Computed values

We ran MS2 on Al5GaP5As in P3m1 (under biaxial strain of -2.4% in the (0001) plane) and found that its effective mass of electrons is 0.33 m₀.
We ran evGW0@r2SCAN on ZnSnSe2 in P63mc and found that its computed bandgap energy is 1.2 eV.